First-principles data

Interstitial H next to interstitial H in h-BN (P63/mmc) was studied in HSE, where its metastable (+/0) defect level above the top of the valence band equals 0.10 eV, its metastable donor ionization energy (+/0) equals 5.45 eV, its metastable (-/2-) defect level above the top of the valence band equals 3.98 eV and its metastable (-/2-) defect level below the bottom of the conduction band equals 1.58 eV.
Within r²SCAN, a neutral Sc vacancy in Sc2Rh5SiB2 (P4/mbm) (Sc-rich) is found to have an E$_f$ of 3.51 eV.